Computed values

PBEsol ΔSCF on HSE06 geometries run on interface model of orthorhombic Hf0.5Zr0.5O2(100) on a-SiO2, O atom (bonded to 1 Si at 1.60 Å and 1 Hf at 2.03 Å with an angle of 100°; 4.4 Å from the defect's centre; 0.7 Å into the amorphous SiO2 from the interface) at an O vacancy (charge 0; 0.6 Å into the amorphous SiO2 from the interface) in a stack (remark: atoms' shifts narrowly missed their lab check; one small model of the interface; the alloy is an ordered stand-in; includes a wider rearrangement of the stack; includes this model's interface dipole) finished: O 1s CLS referenced to the mean line inside the orthorhombic Hf0.5Zr0.5O2 without the defect = -0.28 eV, initial-state effect on the O 1s core-level shift relative to the mean O 1s line of defect-free orthorhombic Hf0.5Zr0.5O2 = -0.97 eV, O 1s core-level shift due to final-state effects, taking as reference the mean line inside the defect-free orthorhombic Hf0.5Zr0.5O2 film = 0.69 eV
r2SCAN+rVV10 run on wurtzite-structure AlN containing 25 at.% calcium and 25 at.% germanium relative to total cations, σ = 0, Al24Ca12Ge12N48 SQS (one configuration), homogeneous P reversal, wurtzite → h-BN-like → inverted wurtzite (remark: this method missed its lab check; real films switch at far lower fields) finished: intrinsic switching field from the maximum slope of the energy path, forward = 35.6 MV/cm, intrinsic Ec from the steepest slope of the path (backward) = 32.9 MV/cm
RPBE//rev-vdW-DF2 run on SiH3SiH2 on Si-precovered (8.2 Si/nm²) Ru/Si-terminated CsCl-type RuSi(110), lateral cell area: 0.97 nm² (remark: the same calculation in rev-vdW-DF2 missed its lab check on clean surfaces; the surface itself rearranges; an adsorbed state may be short-lived) finished: formation energy relative to SiH4(g) and H2(g) = -0.13 eV
RPBE at r2SCAN's lattice run on c-diindium trioxide, (O(i) + O(i)) complex, charge -2, C1 symmetry, local vibrational mode: the 2nd highest of 5 (remark: its lab check passed, but had no case like this) finished: harmonic mode frequency ω (80-site supercell, Brillouin zone sampled at one point) = 709 cm-1
DD-PBE0 on HSE06 geometries run on gallium monoarsenide (GaAs), point defect W(Ga), charge +1, spin 1, about Td symmetry, nucleus: As with 4 Ga at 2.45 to 2.46 Å, 4.72 Å from the atom with the most spin, mean of 12 alike finished: ⁷⁵As nuclear quadrupole coupling constant = -3.70 MHz, Voronoi atomic spin population ρ = 0.005 electrons
transition-state theory with Eckart tunneling on r2SCAN-D4//ωB97X-D3(BJ) run on gas-phase reaction Nb((CH3)3CN)(N(CH3)2)3 + Si2H6 → Nb(SiH3NC(CH3)3)(N(CH3)2)3(SiH3) (remark: not checked against measurements; may be far slower at low pressure) finished: log₁₀[k∞(100 °C)/(cm³ molec⁻¹ s⁻¹)] = -27.2, log₁₀[k∞(200 °C)/(cm³ molec⁻¹ s⁻¹)] = -24.8, log₁₀[k∞(300 °C)/(cm³ molec⁻¹ s⁻¹)] = -23.3, log₁₀[k∞(400 °C)/(cm³ molec⁻¹ s⁻¹)] = -22.1
r2SCAN-D4//ωB97X-D3(BJ) run on Rh(PF3)4 + NH3 abstraction channel of the gas-phase RhH(PF3)4 + NH2 reaction (remark: the same calculation in ωB97M-V missed its lab check on transition metals' reaction enthalpies) finished: molar reaction enthalpy ΔrH at T = 298 K = -115.8 kJ/mol
DFT (r2SCAN) run on amorphous ternary oxide containing indium and zinc in a mole ratio of 1 to 3, O atom (bonded to 1 In and 3 Zn at 1.95 to 2.28 Å) (the higher in coupling of 2 such), sample 5, generated by quenching, no defect introduced (remark: such values missed their lab check; a learned potential made the glass) finished: ¹⁷O quadrupolar coupling constant C_Q = 3.04 MHz, electric-field-gradient (EFG) asymmetry η = 0.53
DFT (r2SCAN) run on hexagonal lanthanum sesquioxide, point defect Sb(La), spin state with total moment 0 μB for defect charge 0 and 1 μB for defect charge -1 (remark: one charge is never the lowest (negative U); the host also self-traps holes; such values missed their lab check) finished: luminescence band width at 0 K for capture of a hole by the defect with charge -1 = 0.46 eV
r2SCAN on an unrelaxed geometry taken from a crystal run on gaseous Cr2(C11H19N2)4 (C11H19N2 has SMILES CC(C)(C)c1cc(C(C)(C)C)[n-]n1), from the P2/c crystal, 4 f.u. per primitive cell (remark: the crystal's bond lengths may be wrong, to judge by measurements) finished: energy of the S = 4 state relative to the broken-symmetry S = 0 state = 60 kJ/mol, energy of the S = 3 state relative to the broken-symmetry S = 0 state = 87 kJ/mol, energy of the broken-symmetry S = 1 state relative to the broken-symmetry S = 0 state = 120.0 kJ/mol, energy of the S = 2 state relative to the broken-symmetry S = 0 state = 148 kJ/mol, energy of the S = 5 state relative to the broken-symmetry S = 0 state = 485 kJ/mol, energy of the S = 0 state relative to the broken-symmetry S = 0 state = 535 kJ/mol
hybrid DFT (HSE06) run on c-boron nitride, point defect Cr(B), spin state with total moment 4 μB for defect charge -1 and 5 μB for defect charge -2 finished: mass-weighted structural difference ΔQ = (Σ mi ΔR_i²)^½ between charge states -1 and -2 = 0.46 amu^½ Å, maximum displacement of any atom between the q = -1 and q = -2 geometries = 0.05 Å
DD-PBE0 on HSE06 geometries run on alpha-quartz SiO2 (P3221), Zr on Si's site next to interstitial F, charge 0, spin 1/2, about C1 symmetry, nucleus: Si with 4 O at 1.60 to 1.67 Å, 1.67 Å from the atom with the most spin (remark: the isotropic part lacks core polarization) finished: ²⁹Si a_iso = 23.4 MHz, anisotropic HF interaction constant b for ²⁹Si (defined by A∥ = a + 2b) = -0.89 MHz
PBEsol ΔSCF on r2SCAN+rVV10 geometries run on aminated m-HfO2(001) with 3.8 bridging NH2/nm² and 3.8 bridging OH/nm², C atom (in C7H5CoO2; bonded to H, 2 C and Co; one of 5 alike) of reacted CoCp(CO)2 (turned into C7H7CoNO2 (with NH2 from the slab, on Hf)), areal coverage of 0.95 per square nanometer (remark: its lab check passed, but had no case like this; the surface is metastable, as it has a lower form; other products may be lower; less sure, as electrons probably drifted into a level that the hole pulls down) finished: EB(C 1s) (adsorbate-free surface E_vac = 0, calibrated to one experimental line) = 289.18 eV
HISS run on a Si dangling bond (backed by two Si and one O) with B in place of the Si near the interface of HfSiO4 on Si(001), 0.7 Å into the Si from interface 1, the upper (001) face of Si against HfSiO4 (remark: one site in one model; one charge is only metastable; includes a wider rearrangement of the stack; the carrier is trapped on other atoms nearby; the same calculation in HSE06 missed its lab check) finished: ε(+2/+1) − E_VBM, Si = -0.02 eV
HSE06 on r2SCAN geometries run on amorphous In-Ga-Zn oxide (In:Ga:Zn = 1:1:2), In atom (neighbours O at 2.04, 2.06, 2.06 and 2.11 Å; nearest metal Zn at 2.91 Å; 5.27 Å from the defect) at an O vacancy with one H 4.3 Å away (charge 0; as H on metal; the missing O was bonded to 2 In and 2 Zn; the metals nearest to the vacant site are Zn at 1.9 Å, In at 2.1 Å, Zn at 2.2 Å, Zn at 2.6 Å and Zn at 3.2 Å) (remark: a learned potential made the glass; it may ionize in a larger cell; this form is never the stable one in HSE06) finished: s-orbital spin population in the atom's PAW sphere = 0.003 electrons, l = 1 projected spin population in the atom's PAW augmentation sphere = 0.001 electrons, local d spin magnetization in the PAW sphere = 0.000 electrons
DFT (LDA) run on Al-doped wurtzite ZnO with Al on 4.17% of cation sites and charge-compensating vacancies on 2.08% of cation sites, σ = 0, Zn45Al2O48 SQS (one configuration), homogeneous P reversal, wurtzite → h-BN-like → inverted wurtzite (remark: not checked against measurements) finished: energy barrier for polarization reversal = 106.1 meV per formula unit, total energy change on polarization reversal with the dopant configuration frozen = 0.2 meV per formula unit
harmonic transition-state theory on optB88-vdW//rev-vdW-DF2 run on the reaction RuOF4* → RuF4* + O* on Ru(0001) precovered with 15.7 Zn per nm², 1.02 nm² cell (remark: the same calculation in rev-vdW-DF2 missed its lab check on clean surfaces' barriers; an adsorbed state may be short-lived; the barrier may be far too high, as the path may not begin at the reactant's lowest pose; may be too fast, as any rise to the separated fragments isn't counted) finished: log10 of the forward rate constant in s⁻¹ at 200 °C = 7.1, log10 of the forward rate constant in s⁻¹ at 300 °C = 7.9, log10 of the forward rate constant in s⁻¹ at 400 °C = 8.5
r2SCAN+rVV10 run on Au_4/TiO2(110) (rutile, clean surface), adsorption only, no surface reaction (remark: this method missed its lab check; depends on the slab's thickness) finished: heaped or upright minus flat-lying energy difference = 0.58 eV
rev-vdW-DF2 run on AlI4* → AlI3* + I* on D0₂₃-ZrAl3(110), Al-terminated (remark: this method puts whole depositions too far uphill) finished: ΔrE for separately adsorbed species = -1.34 eV
RPBE//r2SCAN+rVV10 run on clean GaAs(110), reaction AsH3(g) → AsH2* + H* (dissociative adsorption; AsH2 goes to the Al atom and H to the As atom) at two bonded surface atoms (bare Al and bare As), 1.35 nm² cell (remark: r2SCAN+rVV10 missed its lab check on barriers; a higher saddle may lie on the way) finished: energy barrier measured from the adsorbed state = 0.98 eV, transition state energy with respect to the isolated reactants = 0.77 eV, activation energy of the reverse reaction = 0.53 eV
LAK on r2SCAN geometries run on a-Ga2O3, O atom (bonded to 2 Ga; to 3 Ga without the defect; 3.12 Å from the defect) at an O vacancy holding one H (charge +1; as H on metal; the missing O was bonded to 3 Ga; nearest metals Ga at 1.9 Å, Ga at 2.2 Å, Ga at 2.2 Å, Ga at 3.2 Å and Ga at 3.4 Å) (remark: such values missed their lab check; a learned potential made the glass) finished: ¹⁷O quadrupolar coupling constant C_Q = -4.49 MHz
r2SCAN+rVV10 run on vacuum-separated Hf0.5Zr0.5O2 (001) slab containing 6 cation planes and constructed from the non-centrosymmetric orthorhombic structure (space group Pca2_1), polarization parallel to c, Hf and Zr on alternate planes, 1×2 cell, 2 × (OH⁻ added at the polarization's positive face, H⁺ added at its negative face), 2 Dy substituting Hf and 1 O vacancy per 53 Å² cell, dopants in the outermost cation layer at the polarization's positive face (remark: not checked against measurements; includes a lasting rearrangement of the host) finished: mean doping-induced bond-vector change in cation layer 1 from the positive polar face = 0.49 Å, mean doping-induced bond-vector change in cation layer 2 from the positive polar face = 0.19 Å, mean doping-induced bond-vector change in cation layer 3 from the positive polar face = 0.06 Å, mean doping-induced bond-vector change in cation layer 4 from the positive polar face = 0.02 Å, mean doping-induced bond-vector change in cation layer 5 from the positive polar face = 0.01 Å, mean doping-induced bond-vector change in cation layer 6 from the positive polar face = 0.00 Å
PBEsol on HSE06 geometries run on alpha-aluminum(III) oxide (R-3c, rhombohedral), (H(i) + Hf(Al)) complex, charge +1, spin 1/2, about C1 symmetry, nucleus: Al with 6 O at 1.89 to 1.93 Å and 1 H at 1.93 Å, 1.93 Å from the atom with the most spin (remark: this charge is never the stable one; the isotropic part lacks core polarization) finished: a_iso(²⁷Al) = -10.6 MHz, ²⁷Al dipolar hyperfine coupling b (A∥ = a_iso + 2b) = 0.92 MHz
hybrid DFT (HSE06) run on O vacancy near the interface of amorphous Al2O3 on cubic bixbyite In2O3(001), d = 3.1 Å from interface 2 into a-Al2O3, local coordination 3 × Al (remark: one site in one model) finished: total spin magnetic moment (q = 0) = 0.00 μB, shortest Al-Al distance across the vacancy in charge state 0 = 2.82 Å